{"compound": "SrCdPBr", "space_group": "R3m", "method": "HSE06", "theoretical E_gap [eV]": 2.03}
{"compound": "Ni₄TiHf₂Ge₄", "space_group": "Immm", "system": "uniaxially strained by +1.6% along [010]", "method": "r2SCAN+rVV10", "theoretical E_gap [eV]": 0.00}
{"compound": "Sn₂Zn₂P₃Sb", "space_group": "C2", "method": "r2SCAN0", "theoretical E_gap [eV]": 1.81}
{"compound": "Ta₂HfN", "space_group": "P4/nmm", "method": "HSE06", "theoretical E_gap [eV]": 0.00}
{"compound": "PtSnSe₄", "space_group": "Imma", "method": "SG4", "theoretical E_gap [eV]": 0.25}
{"compound": "C8H10Se4", "space_group": "P21", "method": "PBE0", "theoretical E_gap [eV]": 3.10}
{"compound": "La₂BaO₄", "space_group": "Cmcm", "system": "+1.5% axial strain along [100] at fixed cross-section", "method": "r2SCAN0", "theoretical E_gap [eV]": 5.08}
{"compound": "Mo₃S₂Se₄", "space_group": "Cm", "system": "+1.5% (001) biaxial strain", "method": "HSE06+D3(BJ)", "theoretical E_gap [eV]": 1.41}
{"compound": "CuSrSi", "space_group": "P6₃/mmc", "method": "HISS+SOC", "theoretical E_gap [eV]": 0.00}
{"compound": "PbRbI₃", "space_group": "R-3c", "method": "HSE06", "theoretical E_gap [eV]": 2.41}
{"compound": "AgAuSc", "space_group": "I4mm", "method": "PBEsol", "theoretical E_gap [eV]": 0.00}
{"compound": "Pb₅GeO₈", "space_group": "P-1", "system": "-1% (001) biaxial strain", "method": "vdW-DF-cx", "theoretical E_gap [eV]": 2.25}
{"compound": "Mg3Sn4GeO8", "space_group": "Pm", "system": "at 4.5 GPa", "method": "r2SCAN0", "theoretical E_gap [eV]": 1.46}
{"compound": "Ti4Co3IrP4", "space_group": "P-43m", "method": "HSE06", "theoretical E_gap [eV]": 1.58}
{"compound": "Ni₉Pt₂Co", "space_group": "P-3m1", "system": "-0.5% (0001) biaxial strain", "method": "HSE06", "theoretical E_gap [eV]": 0.00}
{"compound": "C₁₀H₁₀Cl₂CdN₆O₂", "space_group": "P-1", "system": "1 GPa", "method": "r2SCAN+rVV10", "theoretical E_gap [eV]": 2.72}
{"compound": "Sn₂W₃Mo₃", "space_group": "R-3", "method": "HSE06", "theoretical E_gap [eV]": 0.00}
{"compound": "Sr2Pb3O8", "space_group": "C2/m", "method": "HSE06", "theoretical E_gap [eV]": 2.51}
{"compound": "PtSn₂TaS₈", "space_group": "P2/m", "method": "HSE06", "theoretical E_gap [eV]": 0.00}
{"compound": "brownmillerite In₂Sr₂O₅", "space_group": "Ima2", "system": "+0.8% (100) biaxial strain", "method": "PBE0", "theoretical E_gap [eV]": 3.02}
{"compound": "Ag₅Se₂Cl", "space_group": "C2/m", "method": "PBE0-1/3", "theoretical E_gap [eV]": 3.00}
{"compound": "HgTiS₂", "space_group": "R-3m", "method": "r²SCAN", "theoretical E_gap [eV]": 0.00}
{"compound": "Ag2PbSiO4", "space_group": "P-6m2", "method": "r²SCAN", "theoretical E_gap [eV]": 0.82}
{"compound": "Zr₂GeAsTe₂", "space_group": "P-4m2", "method": "HSE06+D3(BJ)", "theoretical E_gap [eV]": 0.00}